optB88-vdW//r2SCAN+rVV10 predicts that the reaction MoCl5 → MoCl4* + Cl* at a full inhibitor layer of acetic acid (bound by AcOH → C2H3O2* + ½ H2; 7.2 per nm²) on bare Pt(111) (1.67 nm² cell) (remark: not checked against measurements; a surface atom is drawn up, over an unknown barrier; includes a rearrangement of the surface; the inhibitors move aside, over an unknown barrier) has an energy change of reaction from isolated reactants to adsorbed products of -0.22 eV. r2SCAN+rVV10 predicts that the reaction O-Hf(C5H5)(NMe2)2* + H → O-Hf(C5H5)(NMe2)(NMeCH2)* + H2 (hydrogen abstraction by a radical; following O-H* + HfCp(NMe2)3 → O-Hf(C5H5)(NMe2)2* + HNMe2; the grafted Hf is bonded to one O of the surface) on α-cristobalite SiO2(101) with 4.9 single silanols per nm² (1.63 nm² cell) has a TS distance between the two H atoms that become bonded of 1.18 Å, a transition-state interatomic distance of the C–H bond broken in the reaction of 1.20 Å and a lower bound on ν_imag at the transition state of 535 cm-1. rev-vdW-DF2//r2SCAN+rVV10 gives the reaction Cl(surface) + HF(g) → F(surface) + HCl(g) on (2×1) Si(100) with Cl on every dimer atom, one each, after 6.8 nm⁻² of the Cl is displaced by F (1.18 nm² supercell) (remark: r2SCAN+rVV10 missed its lab check on metals) an integral reaction energy at this coverage, averaged from zero coverage of -0.13 eV and a ΔEr averaged over the coverage interval starting at 5.1 nm⁻² and ending at this coverage of -0.12 eV. rev-vdW-DF2//r2SCAN+rVV10 gives initially bare rutile-phase TiO₂(110) with O replaced by F (2 F per O) at an areal density of 3.5 O nm⁻² (1.15 nm² supercell) (remark: sensitive to the slab's thickness) a shift of the vacuum level from the unmodified surface, relative to the potential deep in the slab of 1.13 eV. ωB97X-D3(BJ) predicts that gaseous Si(OMe)4 (name: tetramethoxysilane) has a distance from the silicon centre to a ligand oxygen atom of 1.629 Å, a smallest angle between two Si–O bonds at the same Si atom of 107 degrees and a largest ∠O–Si–O of 114 degrees. DFT-LDA gives polar orthorhombic ZrO₂ doped with 12.5% Ce (cation-site basis), dopant-ordered by filling adjacent cation planes perpendicular to the Pca2_1 c axis in turn (Zr₂₈Ce₄O₆₄ cell at zero stress, coherent polarization reversal along the Pbcm pathway, O ions moving across the cation planes) (remark: the same calculation in r2SCAN+rVV10 missed its lab check; real films switch at far lower fields) an intrinsic switching field from the maximum slope of the energy path, forward of 13.4 MV/cm and a theoretical intrinsic coercivity from the steepest slope of the polarization-reversal path, backward of 13.4 MV/cm. PW6B95-D3(BJ)//ωB97X-D3(BJ) predicts that the gas-phase abstraction NiCl2 + H → NiCl + HCl (remark: the same calculation in ωB97M-V missed its lab check on activation energies; the saddle lies below the separated products) has an enthalpy of the doublet transition state relative to the separated reactants at 298 K of -137.0 kJ/mol. PBEsol + dilute-defect thermodynamics predicts that a vacant palladium site (Va_Pd) in palladium silicide (Pd₂Si) [P6̄2m, #189] (Pd sublattice, 3g sites) (remark: not checked against measurements; the crystal distorts easily, so it may depend on the cell) has an E_f,eff (low T, stoichiometric composition) of 1.16 eV. rev-vdW-DF2//r2SCAN+rVV10 predicts that AlEt3 adsorbed on hydroxylated rutile SnO2(110), with 4.7 terminal OH and 4.7 bridging OH per nm² (coverage 0.78 per nm², reacted: split into AlC4H10 (on O) and C2H6O (with OH from the surface, unbound), 1 Al-C bond opened) (remark: not checked against measurements; electrons probably enter the slab's conduction band, so it's sensitive to the cell and method; depends on the slab's thickness; counts from the monomer, though the vapour can be largely dimers; other products may be lower) has a reactive adsorption energy from the gas (negative if exothermic) of -2.34 eV. HSE06 on r2SCAN+rVV10 geometries predicts that O-deficient, Al-doped monoclinic HfO₂ (P21/c), 6.25% of cation sites holding Al and 1.56% of O sites empty for charge neutrality (coherent with the (111) plane of the polar phase at -1% biaxial strain, in its own most stable orientation, one SQS supercell (Hf₃₀Al₂O₆₃)) (remark: not checked against measurements; the monoclinic phase is strongly distorted) has a HOMO energy relative to the polar Pca2_1 film, anion-aligned of -0.14 eV and a conduction-band offset relative to the polar Pca21 film (anion-aligned) of 0.37 eV. r²SCAN gives Ge on N's site in wurtzite GaN [P63mc] (net spin 1 μB at charge 0 and 0 μB at charge -1) (remark: such values missed their lab check) an E_rel (q = 0, from the q = -1 geometry) of 0.46 eV, a Huang–Rhys factor on the q = 0 potential energy surface, starting from the q = -1 structure of 11, an effective phonon energy ħΩ in charge state 0, along the 0/-1 configuration coordinate of 33 meV, an E_rel (q = -1, from the q = 0 geometry) of 0.49 eV, a Huang–Rhys factor on the q = -1 potential energy surface, starting from the q = 0 structure of 12 and an effective phonon energy ħΩ in charge state -1, along the 0/-1 configuration coordinate of 35 meV. transition-state theory on optB88-vdW//r2SCAN+rVV10 predicts that the reaction HfCp2Me2 → HfC11H13* + CH3* (HfCp2Me2 = bis(cyclopentadienyl)dimethylhafnium) on Cu(111) (clean surface) (in-plane cell area 0.88 nm², pressure of the gas 10 Pa) (remark: r2SCAN+rVV10 missed its lab check on sticking probabilities; crowded by its periodic images; from a constrained structure, not a true saddle; the product can fall back, so it assumes a further step that takes 1 s; with estimated vibrations) has a log10 of the site-normalised net rate (s⁻¹) at 150 °C, parallel reactions not considered of -7.9, a log10 of the site-normalised net rate (s⁻¹) at 250 °C, parallel reactions not considered of -9.1, a log10 of the site-normalised net rate (s⁻¹) at 350 °C, parallel reactions not considered of -9.9 and a log10 of the site-normalised net rate (s⁻¹) at 450 °C, parallel reactions not considered of -10.5.